First-principles data

Formula  Space group  Case  Theory  Remark  Result
Sc2ZnSnN4  No. 6  substitutional magnesium impurity at the zinc site, 1 in 4  DD-r²SCANH  -  calculated largest energy gap near the Fermi level 2.381 eV; calculated energy separation between the highest filled and lowest empty states 2.381 eV
ErCo2Si2  No. 139  -  r2SCAN  -  net magnetic moment μ 0.54 μ_B/atom
GaAl3P2Sb2  Amm2  In substituting for Ga, 1 in 4  SCAN0  -  calculated largest energy gap near the Fermi level 1.799 eV; calculated energy separation between the highest filled and lowest empty states 1.799 eV
MoIrAl  No. 74  (100) slab, 13.7 Å film  r2SCAN  -  surface energy 1.87 J/m2
TiMo5PtAl  No. 25  neutral titanium-on-aluminum antisite defect, 32-atom cell  r2SCAN  -  average outward displacement of the defect's nearest neighbors 0.016 Å; maximum host-atom displacement 0.040 Å
Sr2Cu2O3  No. 12  -  HSE06  -  calculated density 4.492 g/cm3; ⟨d_NN⟩ 1.962 Å; average distance between Sr and its 3 nearest neighbours 2.418 Å
Ir4Pt5  No. 139  (100) slab, 4.1 Å film  PBEsol  -  surface energy 2.60 J/m2
Y3Pd12Ag  No. 123  neutral yttrium vacancy (site 2 of 2), 32-atom cell  r²SCAN+rVV10  -  DOS within ~0.4 eV of E_F 0.725 states/eV per atom
Rh3Cu  No. 139  neutral rhodium vacancy (site 1 of 2), 32-atom cell  r²SCAN+SOC  -  DOS within ~0.4 eV of E_F 1.244 states/eV per atom
Ga2SnTe  No. 122  (110) slab, 6.5 Å film  HISS+SOC  -  electron affinity 4.43 eV
Li2PdI6  -  substitutional magnesium impurity at the lithium site in a sheet, 1 in 8  HISS  -  electron affinity 5.69 eV
strontium stannate (SrSnO3)  No. 63  substitutional bismuth impurity at the tin site, 1 in 6  PBEsol+D3(BJ)  doubtful: the moment doesn't fit the electron count, so bands are partly filled on this k-mesh  total spin moment per cell 0.777 Bohr magnetons; highest spin magnetic moment among all atomic sites 0.118 Bohr magnetons
SrSc2O4  Cmcm  neutral Sc vacancy, 42-atom cell, from the pure elements  PBEsol  -  formation energy 12.93 eV
ordered Sn0.25Ge0.75  No. 166  neutral germanium-on-tin antisite defect, 32-atom cell  PBEsol  -  DOS within ~0.4 eV of E_F 0.086 states/eV per atom
Ti6IrGe2  No. 189  -  HSE06  -  DOS within ~0.4 eV of E_F 0.716 states/eV per atom
SrAg4  No. 139  (100) slab, 4.3 Å film  v2-sregTM  doubtful  DOS within ~0.2 eV of E_F 0.201 states/eV per atom